First-principles data

* tetragonal Ho5Au2Sb (space group I4/mcm): DFT-r2SCAN field gradient Vzz (Au) -16.7 ×10²¹ V/m², field gradient's asymmetry (Au) 0.70, quadrupole coupling size (Au) 220 MHz, highest NQR line (Au) 119 MHz